DFT results

Q: What does PET-OMat-S (machine-learned potential) give for Bi4Ga4CdNi (C222, No. 21)?
A: The heat of formation is 0.10 eV atom⁻¹.

Q: What does PBE0 give for ZnMnSe2 (P3m1, No. 156)?
A: The calculated E_g is 2.36 eV.

Task: estimate the PBEsol result for SiIn (I-4m2).
Answer: lattice parameter along the a axis 5.319 Å, c 2.917 Å, density 5.752 g/cm3, average distance from each atom to its closest neighbor 2.758 Å, d_min(Si–first shell) 2.758 Å and longest center-to-vertex distance in the Si coordination polyhedron 2.917 Å

Q: What does PBE give for RuNbN2 (I41/amd) (on the lattice of TiNbN2)?
A: The density of states N(E) averaged over approximately E_F ± 0.2 eV is 0.625 states/eV per atom.

Q: What does PBEsol give for MoWO6 (Pmm2, No. 25) ((010) biaxial strain, ε = -1%)?
A: The longest center-to-vertex distance in the Mo coordination polyhedron is 1.893 Å and the out-of-plane strain normal to (010) is 0.345 %.

Q: What does PBEsol give for CsNaCl2 (Cmcm)?
A: The harmonic mean of the directional hole effective masses is 1.389 m_0, the Voigt–Reuss–Hill shear modulus is 9.79 GPa, the aggregate Young's modulus Y (VRH) is 25.03 GPa, the Poisson's ratio (Voigt–Reuss–Hill average) is 0.279 and the longitudinal sound velocity v_l (polycrystalline) is 3.184 km s⁻¹.

Q: What does LDA give for TaW2 (Fmmm, No. 69)?
A: The density of states N(E) averaged over approximately E_F ± 0.2 eV is 0.460 states/eV per atom and the mean magnitude of the group velocity on the Fermi surface is 7.598 10⁵ m/s.

Q: What does rev-vdW-DF2 give for MgSO4 (Cmcm)?
A: The conduction-band effective mass is 0.49 m_0.

Task: estimate the HSE06@PBE result for rosiaite-type PbSb2O6 (under 4.5 GPa).
Answer: calculated direct band gap 3.444 eV

Q: What does BLYP give for KLaRu2Se6 (P4/mmm)?
A: The density of states N(E) averaged over approximately E_F ± 0.2 eV is 1.108 states/eV per atom, the near-E_F spin polarization is -8.60 % and the maximum site-projected spin moment is 0.660 μB.

Q: What does PBE give for Ru2V3Nb3 (R3m, No. 160)?
A: The mean atomic volume is 15.2 Å3/atom.

Task: estimate the LDA result for AuMn (Pm-3m, No. 221) (lattice fixed to that of MnPd).
Answer: average distance from each atom to its closest neighbor 2.600 Å and mean distance between the gold site and the 8 closest atoms 2.600 Å

Task: estimate the PBE result for wurtzite GaAs (+1.5% biaxial (0001) strain at constant perpendicular cell length).
Answer: calculated E_g 0.21 eV
When unstrained GaAs (phase not stated) is measured, the band gap is 1.43 eV (E0 gap).

Q: What does MACE-MPA-0+D3(BJ) (machine-learned potential) give for Zn2CdMg3Se6 (P3m1, No. 156)?
A: The heat of formation is -0.93 eV atom⁻¹.

Q: What does PBEsol give for SnCS4 (C2/m, No. 12)?
A: The first-shell ⟨d⟩ at the S site is 1.978 Å.

Task: estimate the HSE06@PBE result for InAlN2 (P3m1).
Answer: calculated E_g 1.78 eV
Experimentally, Al0.5In0.5N (alloy, wurtzite, P63mc) has an optical gap of 2.56 eV (film, sputtered on sapphire, degenerate n-type 10^20-10^21 cm-3, Burstein-Moss shifted).

Task: estimate the PBEsol+D3(BJ) result for BaSrO2 (R-3m) (-4.5% biaxial strain in the (0001) plane) (remark: without LO-TO splitting).
Answer: top zone-centre optical mode 458 1/cm

Q: What does PET-OMat-S (machine-learned potential) give for MgY2C2 (P-6m2) (remark: without LO-TO splitting)?
A: The top zone-centre optical mode is 477 1/cm.

Q: What does PBEsol give for GaInTe2 (I222, No. 23) ((001) biaxial strain, ε = +2.4%)?
A: The calculated E_g is 0.00 eV.

Task: estimate the WC result for Ni2In-type Co2Ge (under 5 GPa).
Answer: density of states N(E) averaged over approximately E_F ± 0.2 eV 1.010 states/eV per atom

Task: estimate the revTPSS result for Ni2PtCoSi4 (P21/m, No. 11) ((001) biaxial strain, ε = +1.6%).
Answer: density of states N(E) averaged over approximately E_F ± 0.4 eV 0.303 states/eV per atom

Q: What does r²SCAN give for In2GaAlO6 (P-6m2)?
A: The second-order elastic constant C13 is 143.1 GPa, the second-order elastic constant C33 is 315.5 GPa, the second-order elastic constant C44 is 112.0 GPa, the Poisson's ratio (Voigt–Reuss–Hill average) is 0.307, the longitudinal sound velocity v_l (polycrystalline) is 7.174 km s⁻¹ and the polycrystalline transverse sound velocity is 3.787 km s⁻¹.

Task: estimate the MACE-MPA-0 (machine-learned potential) result for Hg3P2 (Ia-3).
Answer: heat of formation 0.25 eV atom⁻¹

Task: estimate the PBEsol result for In2Ni3Cu (P-6m2, No. 187) ((0001) biaxial strain, ε = +0.5%) (remark: doubtful).
Answer: avg. in-plane stress (+ = tension) 1.304 GPa

Task: estimate the MACE-MPA-0 (machine-learned potential) result for Ni3SO6 (R3, No. 146) (remark: not the ground state).
Answer: mean atomic volume 9.4 Å3/atom

Task: estimate the PET-MAD-S 1.6 (machine-learned potential) result for HfTeSe (P3m1, No. 156) (remark: doubtful: it includes the strain energy of another functional's geometry).
Answer: heat of formation -1.25 eV atom⁻¹

Q: What does SevenNet-0 (machine-learned potential) give for hexagonal Y2O3 (P-3m1, No. 164)?
A: The relative energy E_rel (reference: Ia-3 structure) is 74.65 meV/atom.

Q: What does HSE06 give for ZnO (F-43m) (-1.5% biaxial strain in the (111) plane)?
A: The calculated direct band gap is 2.239 eV.
As measured, unstrained ZnO (zinc blende, F-43m) has a band gap of 3.27 eV.

Q: What does r²SCAN give for AlGaAs2 (P4/mmm)?
A: The density of states N(E) averaged over approximately E_F ± 0.2 eV is 0.485 states/eV per atom, the mean magnitude of the group velocity on the Fermi surface is 6.773 10⁵ m/s, the Voigt–Reuss–Hill shear modulus is 26.72 GPa, the aggregate Young's modulus Y (VRH) is 72.67 GPa, the second-order elastic constant C11 is 126.9 GPa and the second-order elastic constant C12 is 83.45 GPa.

Q: What does r²SCAN give for Zn4S3Te (Cm, No. 8) ((001) biaxial strain, ε = -2%)?
A: The conduction-band effective mass is 0.20 m_0.

Q: What does PBE give for Mg2MoB6 (P6/mmm)?
A: The heat of formation is -0.24 eV atom⁻¹.

Q: What does PET-OMat-S (machine-learned potential) give for ZrTaCN (R3m) (+4.5% biaxial strain in the (0001) plane)?
A: The strain energy per atom is 65.97 meV/atom and the avg. in-plane stress (+ = tension) is 19.19 GPa.